## α-cristobalite SiO2(101) with 4.9 single silanols per nm², then modified (added HF: 4.9 per nm²), recoil ejection of F from the surface, kick along the outward normal to the F atom, which has no covalent bonds to the surface and lies 1.97 Å below the highest atom, 1.63 nm² cell at 0 K
r2SCAN molecular dynamics results
remark: not checked against measurements
estimated asymptotic outward kinetic energy of HF for an initial recoil energy of 3.806 eV: 0.30 eV
estimated asymptotic outward kinetic energy of HF for an initial recoil energy of 6.344 eV: 1.78 eV
estimated asymptotic outward kinetic energy of HF for an initial recoil energy of 10.06 eV: 3.90 eV

## W-site Bi in amorphous W36Si14N50, site-averaged
PBEsol on r2SCAN geometries results
remark: not checked against measurements; a learned potential made the glass
ΔE_sub, reference: bulk Bi, bulk W: 2.49 eV

## amorphous In-Zn oxide (In:Zn = 1:2), O atom (bonded to 2 In and 2 Zn at 1.90 to 2.18 Å), defect-free, quenched sample 7
LAK on r2SCAN geometries results
remark: such values missed their lab check; a learned potential made the glass
NQCC C_Q for ¹⁷O: 1.31 MHz

## rutile SnO2 (P42/mnm), Ta on Sn's site next to Zn on Sn's site, charge 0, spin 1/2, about Cs symmetry, nucleus: O with 2 Sn at 2.14 to 2.17 Å and 1 Zn at 2.27 Å, with the most spin
HSE06 results
l = 1 component of the spin population in the atom's PAW sphere: 0.726 electrons

## BP (boron phosphide) (F-43m, #216), In_B substitutional defect at a 30° Shockley partial with B core, Burgers vector 1/6⟨112⟩, line along ⟨110⟩, glide plane (111), core structure: glide set, with its core atoms paired along the line, one defect per 12.8 Å of line
r2SCAN results
d_NN(In), bulk, q = 0: 2.32 Å
Löwdin partial charge of In in the bulk for the 0 charge state: 0.24 e
defect-induced volume change upon relaxation in the bulk, charge 0: 22.2 Å^3

## the reaction Co(iPr-dad)2* → Co(CH3CH(CH3)NCHCNCH(CH3)CH3)(iPr-dad)* + H* on Si-terminated CoSi2(111) precovered with 4.0 I per nm², 1.49 nm² cell, iPr-dad: 1,4-diisopropyl-1,4-diazabutadiene
RPBE//rev-vdW-DF2 results
E_TS relative to the gas-phase reactant: 2.51 eV
transition-state energy relative to that on the clean surface, both referenced to the gas phase: 1.16 eV

## W (Im-3m), randomly placed Cl atoms on W sites, 12.0 per 100 lattice sites
PBEsol results
remark: the lattice partly rebuilt itself on relaxing
shortest Cl–Cl distance: 2.54 Å
minimum interatomic distance r_min for Cl-W pairs: 2.29 Å
shortest W–W distance: 2.49 Å

## clean NiO(100) surface, etch step SF4(g) → F (on 1 Ni) + SF3 (on 2 Ni and 1 O), with the surface's Ni-O parted (SF4 breaking its S-F bond), 1.38 nm² surface cell
ωB97M-V//r2SCAN+rVV10 results
remark: not checked against measurements; no Hubbard U
reaction energy referenced to the separated reactants: -0.46 eV

## a-InGaZnO4 (cooling rate 3 K/ps), Zn atom (bonded to 4 O at 1.92 to 2.04 Å), defect-free quenched configuration #6
LAK on r2SCAN geometries results
remark: such values missed their lab check; a learned potential made the glass
zinc-67 quadrupolar coupling C_Q: 17.2 MHz

## C DB backed by three Si atoms near the 4H-SiC(0001)/Al2O3 interface, 0.9 Å into the 4H-SiC from interface 2, the C face, (000-1), of 4H-SiC against Al2O3, total charge 0, reaction: C-H → bare C + H on a nearby anion
HISS + transition-state theory with a kT/h prefactor results
remark: one path at one site in one model; a higher saddle may be missing; the same calculation in HSE06 missed its lab check
log10 of the ZPE-corrected forward rate constant in s⁻¹ at 125 °C: -39.8
log10 of the ZPE-corrected forward rate constant in s⁻¹ at 400 °C: -18.0
zero-point-corrected log10 of the reverse reaction rate in s⁻¹ at 125 °C: 1.9
zero-point-corrected log10 of the reverse reaction rate in s⁻¹ at 400 °C: 6.6

## AlN (aluminum nitride), Re(Al) center, net spin moment: 4 μB for charge 0, 5 μB for charge -1, metastable defect configuration for charge 0
r2SCAN results
remark: from an extrapolated curve; such barriers missed their lab check, and real ones can be far lower
classical hole trapping barrier from configuration-coordinate potential energy curves, defect charge -1 before capture: 2.15 eV

## clean ZnS(110) in the B3 (zinc-blende) structure, etch step COF2(g) → COF (on 1 S) + F (on 1 Zn) (COF2 breaking its C-F bond), 1.22 nm² surface cell
r2SCAN+rVV10 results
ZPVE correction to the activation barrier from the adsorbed state: -0.05 eV
change in zero-point energy from the separated reactants to the transition state: -0.02 eV
zero-point energy correction to the pre-reaction adsorption energy: 0.03 eV
zero-point contribution to the reaction energy, referenced to the separated reactants and taken to the product: -0.02 eV

## rhenium at the coincidence-lattice interface of molybdenum (110) with the (0001) face of β-phase Si3N4, solute coverage 1 atom per 1.05 nm², 15:2 coincidence cell, 19.5° rotation, Si3N4 strained 3.6% and 1.5%
r2SCAN results
remark: not checked against measurements; an idealized interface, with no sites tried inside the Si3N4; the fracture surfaces are metastable; the parted face has a broken bond, near which the guest sits; includes a transfer of charge that parted faces wouldn't have
E_seg^FS, solute from a bulk substitutional site in Mo to the Si3N4 fracture surface (negative = binding): 0.49 eV

## SiHCl3(ads) on Si-terminated t-MoSi2(112) (F precoverage = 14.5 nm⁻²), surface cell area 1.24 nm²
optB88-vdW//rev-vdW-DF2 results
remark: the same calculation in rev-vdW-DF2 missed its lab check on clean surfaces; the surface itself rearranges; the layer has a lower arrangement that the search missed; may include a further rebuilding of the surface
adsorption energy E_ads (negative = bound): -0.56 eV
adsorption energy difference from the bare surface (positive if weaker): -0.06 eV

## zircon-type ZrSiO4, (Al(Si) + V(O)) complex, charge 0, spin 1/2, about Cs symmetry, nucleus: Zr with 7 O at 2.09 to 2.23 Å, 3.07 Å from the atom with the most spin
HSE06 results
⁹¹Zr nuclear quadrupole coupling constant (NQCC): -37.3 MHz
asymmetry of the EFG tensor: 0.36
spin-up minus spin-down electron count in the atom's Voronoi cell: 0.111 electrons
s-projected spin magnetization within the atom's PAW sphere: 0.006 electrons
l = 1 component of the spin population in the atom's PAW sphere: 0.003 electrons
atomic d spin population ρ_d (PAW sphere): 0.049 electrons

## zinc-blende GaP (F-43m), Au on Ga's site
r2SCAN results
Bader charge of the Au atom in charge state 0: -0.16 e
Bader charge of the Au atom in charge state -1: -0.22 e
Bader charge of the Au atom in charge state -2: -0.28 e

## MgO (magnesium oxide), Pd(Mg) center, charge -1, spin 1/2, about D4h symmetry, nucleus: Mg with 6 O at 2.09 to 2.13 Å, 2.95 Å from the atom with the most spin, mean of 4 alike
PBEsol on HSE06 geometries results
C_Q(²⁵Mg): -1.38 MHz
spin-up minus spin-down electron count in the atom's Voronoi cell: -0.002 electrons

## polar orthorhombic (Pca21) HfO2 with Mg on 3.12% of the cation sites and Ta on 6.25% of the cation sites, unstressed, disorder represented by a single Hf29Ta2MgO64 quasirandom cell
HSE06 on r2SCAN+rVV10 geometries results
remark: not checked against measurements
theoretical band gap (counting any defect levels): 5.3 eV

## elementary step HCOOH* → CHOH* + O* on CH3-covered Ru(0001) with 5.9 preadsorbed CH3 per nm², surface cell area 1.02 nm²
rev-vdW-DF2 results
remark: this method missed its lab check on clean surfaces' barriers
transition-state energy relative to the adsorbed reactant: 0.93 eV
transition-state energy relative to that on the clean surface, both referenced to the gas phase: 0.48 eV

## isolated Au adatom at a close-packed step of the Au(100) surface
RPBE results
adatom energy at the step bottom relative to the terrace: -0.054 eV

## reaction NiCp2* → Ni(cyclo[CCHCHCHCH])(Cp)* + H* on Ni/Si-terminated NiSi(111) precovered with 2.6 N(CH3)2 per nm², surface cell area 1.54 nm²
RPBE//rev-vdW-DF2 results
transition-state energy relative to that on the clean surface, both referenced to the gas phase: 1.11 eV

## CF2C(O)CC(CF3)O* → CF2C(O)CC(CF2)O* + F* on η2-CuAl(001) (Al/Cu-terminated, axis convention b < c < a)
RPBE//rev-vdW-DF2 results
remark: not checked against measurements
ΔE_rxn (species adsorbed separately): -1.22 eV

## amorphous 5:1:3 indium-gallium-zinc oxide, O atom (bonded to 3 In and 1 Zn; 3.87 Å from the defect) at interstitial H (charge -1; as a hydroxyl; nearest metals In at 2.5 Å, In at 2.6 Å, In at 2.6 Å, Ga at 2.7 Å and Zn at 3.0 Å)
LAK on r2SCAN geometries results
remark: such values missed their lab check; a learned potential made the glass; it may ionize in a larger cell; metals trap two of the electrons, and in HSE06 such forms are almost never as stable as charge +1; the sign means little, as η is near 1
NQCC C_Q for ¹⁷O: -2.00 MHz

## ZrO2(-111) (monoclinic, clean surface), S atom (in F3S; bonded to 3 F, and to O of the surface) of reacted SF4 (split into F3S (on O and Zr) and F (on Zr)), surface concentration Γ = 0.75 nm⁻²
PBEsol ΔSCF on r2SCAN+rVV10 geometries results
remark: not checked against measurements; other products may be lower; less sure, as electrons probably drifted into a level that the hole pulls down
S 2p3/2 CLS relative to S coordinated to 4 F in an isolated SF4 molecule: -2.96 eV